{"compound": "2H-WSe2", "system": "Cl-Cl pair (Cl_Se–Cl_Se), 2H polytype, at the measured lattice, charge -1, C2v but nearly D3h symmetry", "method": "DFT-HSE06", "average Cl–W distance over 3 neighbors for the second of the defect's two Cl atoms [Å]": 2.529, "average Cl–W bond length over 3 bonds to one of the two Cl atoms in the defect [Å]": 2.529}